DFT results

Ta7Ni (space group I4/mmm) (at the lattice parameters of V7Ni) was studied in r²SCAN, where its optical reflectance for 589 nm light equals 71.00 %, its index of refraction n for 589 nm light equals 3.798, its extinction coefficient k at 589 nm equals 5.419, its index of refraction n for 193 nm light equals 2.341 and its extinction coefficient k at 193 nm equals 2.553. Within CHGNet 0.3.0 (machine-learned potential), La3Cu2O7 (space group I4/mmm) is found to have a lowest optical-branch frequency at the BZ center (negative for an imaginary mode) of -53.52 cm^-1. Within MN12-SX, KNa2YCl6 (space group R3) (-3% biaxial strain in the (0001) plane) is found to have a computed smallest valence-to-conduction band gap at the same k-point of 6.307 eV. Within r²SCAN, UV2 (space group Fd-3m) is found to have an elastic Debye temperature θ_D of 281.5 K.